Calculated properties

According to GW (G₀W₀@PBE), ScGaN2 (R-3m) has a calculated bandgap of 2.6 eV. According to r²SCAN, LaNi4Au (P-6m2) has an average DOS within approximately ±0.2 eV of the Fermi level of 0.789 states/eV per atom, a spin polarisation of the electronic states near the Fermi level of -56.70 % and a highest spin moment of any atom of 0.373 μ_B.